Compound  System  Functional  Remark  log10 uptake rate on Ru(0001) minus log10 uptake rate on HfO2 at 150 °C  log10 uptake rate on Ru(0001) minus log10 uptake rate on HfO2 at 250 °C  log10 uptake rate on Ru(0001) minus log10 uptake rate on HfO2 at 350 °C
bare Ru(0001) vs. a-HfO2 (6.7 OH/nm²)  initial uptake of tricarbonyl(1,3-cyclohexadiene)ruthenium with no inhibitor, under 10 Pa of precursor  transition-state theory on r2SCAN+rVV10 (no better than guessing on published processes)  this method missed its lab check on sticking probabilities; first steps on ideal surfaces, not a film's selectivity; one patch of a glass that a learned potential made; this approach missed its lab check on selectivity; uptake on Ru(0001) may be too high  10.8  9.7  9.0